Simulation summary

Q: What does phonons at Γ and the response to a field (r2SCAN) give for MgZn$_2$P$_2$ (P$\bar{3}$m1, trigonal) (temperature: 600, bands: hse06, carriers: electrons, doping: 19)?
A: The relative permittivity ε$_r$ (static, AMSET input) is 25.5 and the effective polar-optical-phonon (POP) energy is 39 meV.